Q: What does rev-vdW-DF2 give for the transition state for diffusion of N into the Rh(111) surface (the most weakly bound atom of an adsorbed layer of 5.3 N atoms/nm² (3 per cell), with the others left on the surface, between its most stable site up to 2.15 Å deep and that 2.15 to 4.3 Å deep)?
A: The vertical position of N above the clean surface's outermost atoms is -1.92 Å, the shortest N–Rh distance is 1.79 Å, the d(N–N) to the nearest other atom of the adlayer is 3.51 Å and the net charge on nitrogen (Bader partitioning) is -0.73 e.

Task: estimate the rev-vdW-DF2 result for a single N-for-Mo substitution 2.3 Å deep in the Mo/Si-terminated (110) slab of tetragonal MoSi₂ (N shifts off the site during geometry optimization) (remark: metastable, as the impurity lies over 1 eV lower away from the site).
Answer: vertical position of N above the clean surface's outermost atoms -1.78 Å, off-site relaxation distance of nitrogen 1.29 Å, shortest N–Si distance 1.84 Å, net charge on nitrogen (Bader partitioning) -2.03 e and Δr_max (host atoms) 0.24 Å

Q: What does rev-vdW-DF2 give for N-substituted TaSi₂(101̄2) (Si-terminated, one Si → N, site depth 0.4 Å) (N shifts off the site during geometry optimization)?
A: The vertical position of N above the clean surface's outermost atoms is -0.19 Å, the off-site relaxation distance of nitrogen is 1.55 Å, the shortest N–Ta distance is 1.93 Å, the net charge on nitrogen (Bader partitioning) is -1.16 e and the Δr_max (host atoms) is 0.20 Å.

Q: What does rev-vdW-DF2 give for N in place of one Ni atom 2.0 Å below the ferromagnetic Ni(111) surface (N relaxes off the site)?
A: The vertical position of N above the clean surface's outermost atoms is -0.83 Å, the off-site relaxation distance of nitrogen is 1.90 Å, the shortest N–Ni distance is 1.78 Å, the net charge on nitrogen (Bader partitioning) is -0.89 e, the change in the slab's magnetic moment is -2.9 μB and the Δr_max (host atoms) is 0.22 Å.

Task: estimate the rev-vdW-DF2 result for subsurface interstitial N under the Mo(110) surface (the most weakly bound atom of an adsorbed layer of 10.7 N atoms/nm² (6 per cell), with the others left on the surface, most stable site 2.15 to 4.3 Å deep) (remark: a whole plane shifted sideways, so it may depend on the slab's size).
Answer: vertical position of N above the clean surface's outermost atoms -3.17 Å, shortest N–Mo distance 1.99 Å, d(N–N) to the nearest other atom of the adlayer 4.69 Å and net charge on nitrogen (Bader partitioning) -1.44 e